BiSm₃O₇ [Cmcm]; r2SCAN; nearest neighbours (Bi–O) 2.08 Å; nearest neighbours (Sm–O) 2.28 Å
Ga₄Ir₅Ca₂ [Fmmm]; r2SCAN; nearest neighbours (Ir–Ga) 2.43 Å; nearest neighbours (Ca–Ga) 3.21 Å
Ir₆Ni₅Cr [C2/m]; r2SCAN; nearest neighbours (Ni–Ir) 2.56 Å; nearest neighbours (Cr–Ir) 2.59 Å
Pd₂Y₆C [P2₁/c]; r2SCAN; nearest neighbours (Y–C) 2.44 Å; nearest neighbours (Y–Pd) 2.85 Å
CsSr2BiO5 [Immm]; r2SCAN; nearest neighbours (Bi–O) 2.10 Å; nearest neighbours (Sr–O) 2.44 Å; nearest neighbours (Cs–O) 3.23 Å
PuAg₂PmO₆ [R-3]; r2SCAN; nearest neighbours (Pu–O) 2.01 Å; nearest neighbours (Ag–O) 2.28 Å; nearest neighbours (Pm–O) 2.34 Å
Mo₂NpLiO₈ [C2]; r2SCAN; nearest neighbours (Mo–O) 1.77 Å; nearest neighbours (Li–O) 2.05 Å; nearest neighbours (Np–O) 2.41 Å
AuCu₆Pd₁₂ [R-3]; r2SCAN; nearest neighbours (Pd–Pd) 2.64 Å; nearest neighbours (Pd–Cu) 2.65 Å; nearest neighbours (Pd–Au) 2.77 Å